First-principles data

Q: What does DFT (r2SCAN) give for Co7Al in Fm-3m?
A: The lowest optical phonon at the zone centre (negative if imaginary) is 136.3 cm⁻¹.

Task: estimate the DFT (r2SCAN) result for HgZn4S4Se in Imm2.
Answer: lowest optical phonon at the zone centre (negative if imaginary) 27.19 cm⁻¹, mean lattice thermal conductivity at 300 K 3.093 W/(m K) and mean lattice thermal conductivity at 300 K with a single isotope of each element 3.194 W/(m K)

Q: What does DFT (PBEsol) give for Zn8S3Se5 in R3m?
A: The lowest optical phonon at the zone centre (negative if imaginary) is 27.20 cm⁻¹, the mean lattice thermal conductivity at 300 K is 13.26 W/(m K), the lattice thermal conductivity across the c axis at 300 K is 14.01 W/(m K), the lattice thermal conductivity along the c axis at 300 K is 11.76 W/(m K) and the mean lattice thermal conductivity at 300 K with a single isotope of each element is 13.75 W/(m K).

Task: estimate the DFT (PBEsol) result for AgPSnS₄ in Imma.
Answer: lowest optical phonon at the zone centre (negative if imaginary) -156.9 cm⁻¹

Task: estimate the SOGGA11 result for KLi2VO4 in I-42m (remark: doubtful: it relaxed to a cell whose proportions differ from the given one's by over 8%).
Answer: lowest optical phonon at the zone centre (negative if imaginary) -57.96 cm⁻¹, mean electronic relative permittivity 2.837, long-wavelength refractive index (mean over directions) 1.684 and birefringence (extraordinary less ordinary index) 0.029

Q: What does PET-MAD-S 1.6 (machine-learned potential) give for Cu₄Zn₂Sn₂Se₇S in P1 (at 1.5 GPa)?
A: The lowest optical phonon at the zone centre (negative if imaginary) is 41.56 cm⁻¹.

Q: What does hybrid DFT (HSE06) give for Ta₄C₂SiGe in P-6m2?
A: The lowest optical phonon at the zone centre (negative if imaginary) is 82.71 cm⁻¹.

Q: What does DFT (PBEsol) give for In₄GaAs₃Sb₂ in R3m ((11-20)-plane biaxial strain: +1%)?
A: The lowest optical phonon at the zone centre (negative if imaginary) is 26.03 cm⁻¹.

Task: estimate the PET-OMat-S (machine-learned potential) result for Ti₃Mo₂Zn in P4/mmm.
Answer: lowest optical phonon at the zone centre (negative if imaginary) 42.25 cm⁻¹

Q: What does hybrid DFT (HSE06) give for Ru4C2SSe in P-6m2?
A: The lowest optical phonon at the zone centre (negative if imaginary) is -36.34 cm⁻¹.

Q: What does vdW-DF2 give for aluminium monosulfide in R-3m?
A: The lowest optical phonon at the zone centre (negative if imaginary) is 95.12 cm⁻¹.

Task: estimate the SevenNet-l3i5 (machine-learned potential) result for Sc3AgAl2 in P4/mmm (on the lattice of Sc3CuAl2).
Answer: lowest optical phonon at the zone centre (negative if imaginary) 89.80 cm⁻¹

Task: estimate the DFT (r2SCAN) result for LuIn₃GaN₅ in R3m.
Answer: lowest optical phonon at the zone centre (negative if imaginary) 46.06 cm⁻¹

Task: estimate the PET-OMat-S (machine-learned potential) result for LaAu₂Sn₂ in P2₁/m.
Answer: lowest optical phonon at the zone centre (negative if imaginary) 23.48 cm⁻¹

Q: What does DFT (r2SCAN) give for Si₄GeSn₃ in Cmm2 ((001)-plane biaxial strain: +1.5%)?
A: The lowest optical phonon at the zone centre (negative if imaginary) is 64.03 cm⁻¹.

Task: estimate the PET-MAD-S 1.6 (machine-learned potential) result for WAl5 in R32 (+3.6% uniaxial strain along [1-100], other dimensions held).
Answer: lowest optical phonon at the zone centre (negative if imaginary) 136.9 cm⁻¹

Task: estimate the DFT (PBEsol) result for Ag6As2O6SeS in R3.
Answer: lowest optical phonon at the zone centre (negative if imaginary) 16.90 cm⁻¹

Task: estimate the DFT (r2SCAN) result for YAl2CNO in R-3m (on the lattice of ScAl2CNO).
Answer: lowest optical phonon at the zone centre (negative if imaginary) 97.38 cm⁻¹

Q: What does DFT (PBEsol) give for PtCo₄Pd in P2/m (cell parameters taken from MnCo₄Pd)?
A: The lowest optical phonon at the zone centre (negative if imaginary) is 96.02 cm⁻¹.

Task: estimate the PET-OMAD-S (machine-learned potential) result for ZrMo₅ in Cmmm.
Answer: lowest optical phonon at the zone centre (negative if imaginary) 173.9 cm⁻¹

Task: estimate the PET-MAD-S 1.6 (machine-learned potential) result for CdSn₂ZnTe₄ in C2/m.
Answer: lowest optical phonon at the zone centre (negative if imaginary) -28.22 cm⁻¹

Q: What does DFT (r2SCAN) give for Ba₃Lu₂S₆ in I4/mmm?
A: The lowest optical phonon at the zone centre (negative if imaginary) is 33.14 cm⁻¹, the mean electronic relative permittivity is 4.841 and the long-wavelength refractive index (mean over directions) is 2.200.

Q: What does HSE06+D3(BJ) give for Bi₃SbS₄Br₄ in P1 ((100) biaxial strain, ε∥ = +2.4%, ε⊥ = 0)?
A: The lowest optical phonon at the zone centre (negative if imaginary) is 35.44 cm⁻¹.

Q: What does DFT (LDA) give for IrNiSi in P4₂/mmc?
A: The lowest optical phonon at the zone centre (negative if imaginary) is 132.0 cm⁻¹.

Q: What does DFT (r2SCAN) give for Pb₃HgSeTe₃ in Amm2?
A: The lowest optical phonon at the zone centre (negative if imaginary) is 26.11 cm⁻¹.

Task: estimate the SOGGA result for In3GaPSb3 in Pm (+3% shear strain between [001] and [010]).
Answer: lowest optical phonon at the zone centre (negative if imaginary) 23.79 cm⁻¹

Q: What does DFT (PBEsol) give for Ti₃NiRh₂ in P4/mmm?
A: The lowest optical phonon at the zone centre (negative if imaginary) is 68.96 cm⁻¹.

Task: estimate the SevenNet-0 (machine-learned potential) result for CaNbB₄ in P6/mmm.
Answer: lowest optical phonon at the zone centre (negative if imaginary) 123.1 cm⁻¹

Q: What does DFT (PBEsol) give for Ba₂HgO₂Br₂ in C2/m (+1.2% [001] uniaxial strain)?
A: The lowest optical phonon at the zone centre (negative if imaginary) is 60.22 cm⁻¹, the mean electronic relative permittivity is 4.012 and the long-wavelength refractive index (mean over directions) is 2.003.

Q: What does DFT (PBEsol) give for LaPdAs in P63/mmc?
A: The lowest optical phonon at the zone centre (negative if imaginary) is -30.82 cm⁻¹.

Q: What does HSE06+D3(BJ) give for CdSn₃O₄ in Amm2 ((001)-plane biaxial strain: +2%)?
A: The lowest optical phonon at the zone centre (negative if imaginary) is 76.90 cm⁻¹.

Q: What does MACE-MPA-0 (machine-learned potential) give for YPd₆Zn in P4/mmm?
A: The lowest optical phonon at the zone centre (negative if imaginary) is 75.97 cm⁻¹.